Calculated properties

| Crystal | Space group | Case | Method | Result |
|---|---|---|---|---|
| FeMn₆Pt₂ | C2/m, No. 12 | on the lattice of FePt2Ni6 | PBEsol+DMFT | maximum long-time d-shell magnetic moment in the paramagnetic phase 2.120 μ_B; maximum instantaneous local moment of a d shell 2.813 μ_B |
| CdO₁₀V₄ | Amm2, No. 38 | - | PBEsol+DMFT | maximum long-time d-shell magnetic moment in the paramagnetic phase 1.021 μ_B; maximum instantaneous local moment of a d shell 1.622 μ_B |
| Fe2Pt5Ni3 | C2/m | -2% uniaxial strain along [010] | PBEsol+DMFT | maximum long-time d-shell magnetic moment in the paramagnetic phase 2.635 μ_B; maximum instantaneous local moment of a d shell 2.844 μ_B |
| Pt2PdFe3 | P3m1 | - | PBEsol+DMFT | maximum long-time d-shell magnetic moment in the paramagnetic phase 2.752 μ_B; maximum instantaneous local moment of a d shell 2.913 μ_B |
| CaCl₆Rh | R-3, No. 148 | - | PBEsol+DMFT | maximum long-time d-shell magnetic moment in the paramagnetic phase 0.525 μ_B; maximum instantaneous local moment of a d shell 1.369 μ_B; ratio of the quasiparticle effective mass to the band mass 1.544 |
| Fe₄Mn₅Pd | P4/mmm, No. 123 | - | PBEsol+DMFT | maximum long-time d-shell magnetic moment in the paramagnetic phase 3.364 μ_B; maximum instantaneous local moment of a d shell 3.567 μ_B |
| S₂TiV | P-3m1, No. 164 | - | PBEsol+DMFT | maximum long-time d-shell magnetic moment in the paramagnetic phase 0.738 μ_B; maximum instantaneous local moment of a d shell 2.059 μ_B; ratio of the quasiparticle effective mass to the band mass 1.578 |
| AlGeMn₂Rh₂Ti₂ | P-4m2, No. 115 | - | PBEsol+DMFT | maximum long-time d-shell magnetic moment in the paramagnetic phase 0.735 μ_B; maximum instantaneous local moment of a d shell 1.960 μ_B; ratio of the quasiparticle effective mass to the band mass 1.561 |
| Fe3Al | I4/mmm | - | PBEsol+DMFT | maximum long-time d-shell magnetic moment in the paramagnetic phase 2.199 μ_B; maximum instantaneous local moment of a d shell 2.531 μ_B |
| Mn2Al | I4/mmm | -1% biaxial strain in the (110) plane | PBEsol+DMFT | maximum long-time d-shell magnetic moment in the paramagnetic phase 0.336 μ_B; maximum instantaneous local moment of a d shell 1.990 μ_B; ratio of the quasiparticle effective mass to the band mass 1.462 |
| Hf4MoS8Te2 | P3m1 | - | PBEsol+DMFT | maximum long-time d-shell magnetic moment in the paramagnetic phase 0.416 μ_B; maximum instantaneous local moment of a d shell 1.958 μ_B; ratio of the quasiparticle effective mass to the band mass 1.148 |
| HgCoC4N4Se4 | I-4 | +0.8% biaxial strain in the (001) plane | PBEsol+DMFT | maximum long-time d-shell magnetic moment in the paramagnetic phase 2.786 μ_B; maximum instantaneous local moment of a d shell 2.838 μ_B |